Ti3W5 [C2/m] was studied in r2SCAN+SOC, where its DOS near EF (about ±0.4 eV) equals 0.920 states/eV per atom.
Within HSE06 hybrid DFT, Ba5Ga2Al3Sn [P-6m2] (remark: doubtful) is found to have a DOS near EF (about ±0.4 eV) of 0.278 states/eV per atom.
Ca5LaAg4Ga2 [I4mm] (pair in the far arrangement) was studied in HISS, where its DOS near EF (about ±0.4 eV) equals 0.540 states/eV per atom.
Within HSE06 hybrid DFT, Si_Rh in CsCl-type RhIn [Pm-3m] (1/16 substitution) is found to have a DOS near EF (about ±0.4 eV) of 0.362 states/eV per atom.
Within HSE06 hybrid DFT, HfZrGa2 [Cc] is found to have a DOS near EF (about ±0.4 eV) of 0.421 states/eV per atom.
Sn_Al in SrTiPt2Al [I-4m2] (1/5 substitution) was studied in HSE06 hybrid DFT, where its DOS near EF (about ±0.4 eV) equals 0.658 states/eV per atom.
Zr2Se3Te [C2/m] was studied in rVV10, where its DOS near EF (about ±0.4 eV) equals 0.222 states/eV per atom.
La5AuSn2 [Pbam] was studied in r2SCAN meta-GGA, where its DOS near EF (about ±0.4 eV) equals 0.888 states/eV per atom.
Rh3In3Ga [R-3m] was studied in WC, where its DOS near EF (about ±0.4 eV) equals 0.511 states/eV per atom.
Pt3S2Se2Te2 [P3m1] was studied in r2SCAN+D3(BJ), where its DOS near EF (about ±0.4 eV) equals 0.304 states/eV per atom.
V_Mo^{0} in WMoGe4 [Cmmm] (calculated in a cell of 36 atoms) was studied in HSE06 hybrid DFT, where its DOS near EF (about ±0.4 eV) equals 0.129 states/eV per atom.
Within r2SCAN meta-GGA, TiVPt6 [P4/mmm] is found to have a DOS near EF (about ±0.4 eV) of 0.645 states/eV per atom, a spin polarization P close to the Fermi level of 43.88 % and a max. atomic spin moment ms of 1.811 μB.
Within SCAN, Ti6InBi [Amm2] is found to have a DOS near EF (about ±0.4 eV) of 1.214 states/eV per atom.
Ta2Mo4C5 [P1] was studied in r2SCAN meta-GGA, where its DOS near EF (about ±0.4 eV) equals 0.425 states/eV per atom and its ΔH_mix relative to Mo6C5 (C2/m) and Ta6C5 (C2/m) equals -14.27 meV/atom.
Within HSE06 hybrid DFT, Co_Ni (12-fold site) in Ca3Ni7B2 [C2/m] (1/21 substitution) is found to have a DOS near EF (about ±0.4 eV) of 0.256 states/eV per atom.
Y6Sb5Se [C2/m] was studied in HSE06 hybrid DFT, where its DOS near EF (about ±0.4 eV) equals 0.184 states/eV per atom.
ZrTiMoIr [F-43m] was studied in HSE06 hybrid DFT, where its DOS near EF (about ±0.4 eV) equals 0.581 states/eV per atom.
A neutral Ti-on-Ta antisite in Ti2TaSn [P42/mmc] (32-atom cell) was studied in DFT (PBEsol), where its DOS near EF (about ±0.4 eV) equals 1.399 states/eV per atom.
Within r2SCAN meta-GGA, Ti_Sc in ScZrRh2 [P4/mmm] (1/8 substitution) is found to have a DOS near EF (about ±0.4 eV) of 0.761 states/eV per atom.
Within HISS, Y8P3Te4Se [R-3m] is found to have a DOS near EF (about ±0.4 eV) of 0.304 states/eV per atom.
Sc_Mg^{0} in Mg2Sc3Ni3 [P6_3/mcm] (calculated in a cell of 32 atoms) was studied in r2SCAN+rVV10, where its DOS near EF (about ±0.4 eV) equals 0.783 states/eV per atom.
Within HISS, ScCo2Ga3 [Cmcm] is found to have a DOS near EF (about ±0.4 eV) of 0.313 states/eV per atom.
MgLa2Ni3Sb4 [P-4m2] was studied in DFT-LDA, where its DOS near EF (about ±0.4 eV) equals 0.389 states/eV per atom.
Within r2SCAN meta-GGA, a neutral Y vacancy (14-fold site) in Y3Si [Pnma] (32-atom cell) is found to have a DOS near EF (about ±0.4 eV) of 1.141 states/eV per atom.
Within HISS, CaIn3Bi2 [C2/c] is found to have a DOS near EF (about ±0.4 eV) of 0.313 states/eV per atom.
TiNb2SiGe5 [C2] was studied in optB88-vdW, where its DOS near EF (about ±0.4 eV) equals 0.325 states/eV per atom.
N_i^{0} in Ti5O [C2/c] (calculated in a cell of 36 atoms) was studied in r2SCAN+D3(BJ)-ATM, where its DOS near EF (about ±0.4 eV) equals 0.723 states/eV per atom.
Within HSE06 hybrid DFT, SrPtGa6 [P4/mmm] is found to have a DOS near EF (about ±0.4 eV) of 0.240 states/eV per atom.
CdSnAsSb [Cm] was studied in DFT (PBEsol), where its DOS near EF (about ±0.4 eV) equals 0.110 states/eV per atom, its arithmetic mean of the Voigt and Reuss shear moduli equals 17.09 GPa, its VRH Young's modulus equals 45.54 GPa, its Poisson's ratio (Voigt–Reuss–Hill average) equals 0.332, its polycrystalline longitudinal sound velocity equals 3.441 km/s and its transverse elastic wave velocity in the polycrystal equals 1.725 km/s.
Within EV93, Sn3Ge3Si2C4 [P1] is found to have a DOS near EF (about ±0.4 eV) of 0.103 states/eV per atom.
La3AuAl3Si2 [P31m] was studied in r2SCAN meta-GGA, where its DOS near EF (about ±0.4 eV) equals 0.438 states/eV per atom.
Within DFT-LDA, Os2O2Br3Cl [C2] (remark: doubtful) is found to have a DOS near EF (about ±0.4 eV) of 0.260 states/eV per atom.